Calculated properties

Formula  Case  Method  Remark  Result
the reaction CCHCHCHCC* → CCHCHCHC* + C* on Rh(100)  -  optB88-vdW//rev-vdW-DF2  not checked against measurements  surface reaction energy ΔE, each adsorbate in its own cell -0.44 eV
amorphous Hf$_2$Si$_2$O$_5$N$_2$ network  reaction Si-N + H2 → Si-H + H-N of one molecule with one Si-N bond, at one Si–N bond (1.71 Å) chosen for its low-lying transition state, where the attacked Si has 2 O and 2 N neighbors and the leaving N has 1 Si and 3 Hf, at 84°, 123° and 134° to the bond  r2SCAN+rVV10  this method missed its lab check on reaction energies; a learned potential made the glass; other bonds change too; the search is unsure in glasses with a metal; the attacked bond doesn't fully break  product-state energy with the free molecule plus empty glass as the zero of energy (negative = more stable) 1.08 eV